DFT results

Q: What does r²SCAN give for V migration by the interstitial mechanism in diamond cubic Si (space group Fd-3m) (path: the lowest for long-range travel, charge +2) (remark: this method missed its lab check)?
A: The migration volume (positive if pressure raises the barrier) is 8.0 Å3, the strain derivative of the migration barrier for biaxial strain in the (001) plane (tensile positive), minimum over orientations is -67 meV/%, the rate of change of the diffusion barrier with equibiaxial tensile strain in the (001) plane, highest value over orientations is -51 meV/%, the minimum strain derivative of the migration barrier over orientations, uniaxial stress along [110] (tensile strain positive) is -45 meV/% and the maximum strain derivative of the migration barrier over orientations, uniaxial stress along [110] (tensile strain positive) is -3 meV/%.

Task: estimate the ωB97M-V//r2SCAN+rVV10 result for gaseous GaI3 (remark: only r2SCAN+rVV10 has a lab check's verdict).
Answer: dimerization energy per dimer, negative if bound -0.79 eV

Task: estimate the r2SCAN+rVV10 result for the etch step *NbOF2 + *F → NbOF3(g) (the Nb is an adatom, and takes F from the terrace) on Nb(110) with 7.3 F/nm² on the terrace (1.23 nm^2 surface supercell) (remark: not checked against measurements).
Answer: reaction energy to the separated products 3.33 eV, energy change of the surface reaction up to the adsorbed products, without desorption 0.15 eV, desorption energy of the volatile product 3.19 eV, reaction energy, final state the adsorbed product in its most stable form found -0.20 eV and negative of the adsorption energy of the gaseous product in its most stable adsorbed form found 3.54 eV

Task: estimate the HSE result for cubic PdAl₂ (space group Fm3̄m, #225) (relaxed using the r2SCAN functional).
Answer: ⟨vF⟩ 13.1 ×10⁵ m/s

Q: What does DFT-LDA give for Zn-Nb codoped zincblende GaN with 16.7% and 8.33% of the cations replaced, respectively (0 GPa, Ga₃₆Zn₈Nb₄N₄₈ quasirandom supercell, single configuration) (remark: not checked against measurements)?
A: The unit-cell parameter a is 4.499 Å.

Q: What does rev-vdW-DF2//r2SCAN+rVV10 give for HF adsorbed on hydroxylated hexagonal La2O3(0001), with 10.0 OH per nm² (coverage 0.83 per nm², reacted: split into F (on La) and H (on O), 1 F-H bond opened) (remark: not checked against measurements; one of several forms of this termination; the surface is metastable, as it has a lower form; other products may be lower)?
A: The reactive chemisorption energy, gas-phase reference (negative = exothermic) is -1.62 eV.

Task: estimate the PBE0-D3(BJ) on r2SCAN+rVV10 geometries result for the reaction Hf-O + HCl → Hf-Cl + H-O of one molecule with one Hf-O bond in HfO₂ glass (single reaction site chosen for low ETS and low E_product, 1.92 Å bond, first shell of attacked Hf: 7 O, of leaving O: 2 Hf, θ(Hf–O–Hf) = 113°) (remark: a learned potential made the glass; the molecule falls apart with no barrier; the attacked bond doesn't fully break).
Answer: calculated zone-centre energy gap of the cell at the product geometry 6.13 eV

Q: What does r2SCAN+rVV10//rev-vdW-DF2 give for atomic H adsorbed on Si-terminated MnP-type RhSi(011) (axes b < a < c) (remark: the same calculation in rev-vdW-DF2 missed its lab check)?
A: The formation energy relative to H₂(g) is -0.37 eV.

Task: estimate the binary-encounter-Bethe (BEB) theory on Hartree-Fock orbitals with an ωB97M-V threshold result for gaseous GeMe(OH)2 (name: dihydroxo(methyl)germanium) (remark: not checked against measurements).
Answer: maximum of the total ionization cross section σ_ion(E) for electron collisions 9.39 Å² and electron energy at the ionization cross section maximum 80 eV

Q: What does r2SCAN-D4//PBE0-D3(BJ) give for the gas-phase reaction GeCl3(NEt2) → GeHCl3 + EtN=CHMe (remark: not checked against measurements)?
A: The enthalpy of reaction at 298 K is 94.8 kJ/mol.

Task: estimate the RPBE//rev-vdW-DF2 result for the reaction MoH2(Cp)* → MoH2* + (Cp)* on Mo/N-terminated β-Mo2N(001) (remark: this method puts whole depositions too far uphill).
Answer: energy change of the surface reaction, each species adsorbed on its own 1.13 eV

Task: estimate the r2SCAN with HSE06 band edges result for a Na interstitial (Naᵢ) in rutile tin dioxide (space group P4₂/mnm, #136) (remark: a lower state may be missing).
Answer: highest stable charge state 1 e and lowest charge state that is stable 0.00 e